Computed values

Formula & Space group & Case & Functional & Remark & Result & measured \\
\hline
Cs$_2$MnNiI$_6$ & P$\bar{3}$m1 & -3.6% strain along the [1$\bar{1}$00] axis, no transverse cell relaxation & GGA-PBE & doubtful & conduction-band effective mass 1.45 m₀ & - \\
K$_2$ZnH$_2$Br$_2$ & P4/mmm & - & PBE+D3 & - & conduction-band effective mass 0.52 m₀ & - \\
BaIn2 & P4/nmm & -4.5% uniaxial strain along [110] & r²SCAN & - & uniaxial normal stress (compression negative) -3.223 GPa & - \\
HfVMo$_2$ & P2/m & - & GGA-PBEsol & - & a-axis length 2.851 Å; lattice parameter b 4.308 Å; cell parameter along the c axis 5.244 Å; ρ 11.02 g/cm3; ⟨d$_{NN}$⟩ 2.658 Å; conventional unit cell angle β 99.61 ° & - \\
ordered BaZr$_{0.5}$Ti$_{0.5}$O$_3$ & Amm2 & +2% (100) biaxial strain & GGA-PBE & doubtful & distance from barium to the closest atom in its first coordination shell 2.815 Å & - \\
hexagonal YAlO3 & P63/mmc & - & GGA-PBEsol & - & formation energy -3.34 eV/atom & YAlO3 (perovskite, Pnma): formation enthalpy = -1813.4 kJ/mol (298 K) \\
Ag$_2$CuSn & Pmm2 & -2% (001) biaxial strain & GGA-PBE & - & theoretical bandgap 0.00 eV & - \\
SbBiSeTe$_2$ & R3m & - & PBE+D3(BJ) & - & formation energy -0.24 eV/atom & - \\